First-principles data

Calculations on SrAlSi2 [P-3m1] (on the lattice of LaAlSi2) with r2SCAN (remark: doubtful) yield a D(E) averaged from about 0.2 eV below to about 0.2 eV above E_F of 0.213 states/eV per atom.
With PET-OMat-S (machine-learned potential), we obtain for Mn4Pt4BiSb3 [P-43m] a bulk modulus B of 102 GPa.
Calculations on V2Te [P4/nmm] (in the Ta2Te lattice) with rVV10 (remark: doubtful: a control may not isolate what it is meant to, or may not be quite as described) yield a minimum optical phonon frequency ω_min at the Γ point (imaginary modes negative) of -78.53 cm^-1.
Calculations on Ba2Pb2As2O [I4/mmm] with SOGGA (remark: without LO-TO splitting) yield an ω_max(Γ) of 213 cm^-1.
With HSE06+D3(BJ), we obtain for BiSI [P3m1] a calculated band gap E_g of 2.44 eV. As measured, BiSI (Pnma) has an optical gap of 1.64 eV (optical absorption).
With PBEsol+D3(BJ), we obtain for ordered AlAs0.25Sb0.75 [I-42m] (remark: doubtful: it includes the strain energy of another functional's geometry) a ΔE_f of -0.10 eV/atom.
With PBEsol, we obtain for Ca2AlGeP [P2_1/m] a bulk modulus B of 53 GPa.
Calculations on ZrS [P4/nmm] (biaxially strained by -1.6% in the (110) plane) with optB88-vdW yield a D(E) averaged from about 0.2 eV below to about 0.2 eV above E_F of 0.680 states/eV per atom, an elastic strain energy of 9.617 meV per atom and a mean in-plane stress σ_∥ (positive = tensile) of -5.492 GPa.